First-principles data

B2 NiAl (space group Pm-3m) (-1% uniaxial strain along [110]) was studied in EAM (force field), where its ΔE vs. the undeformed cell equals 0.564 meV atom⁻¹ and its tension-positive uniaxial stress equals -1.577 GPa. Within PBEsol, a sheet of Mo2S3Se (+0.5% biaxial strain in its plane) is found to have a ΔE vs. the undeformed cell of 0.602 meV atom⁻¹ and a mean in-plane stress (σxx + σyy)/2 (negative in compression) of 0.814 N/m. Pt₂Si₃ (space group P6₃/mmc) (-2.25% (0001) biaxial strain, out-of-plane dimension fixed) was studied in MACE-MPA-0 (machine-learned potential), where its ΔE vs. the undeformed cell equals 19.18 meV atom⁻¹ and its average in-plane stress (tensile positive) equals -8.922 GPa. Within MACE-MPA-0 (machine-learned potential), ScPb₂SbO₆ (space group P4/mmm) (-1% uniaxial deformation along [110]) is found to have a ΔE vs. the undeformed cell of 0.952 meV atom⁻¹ and a tension-positive uniaxial stress of -2.232 GPa.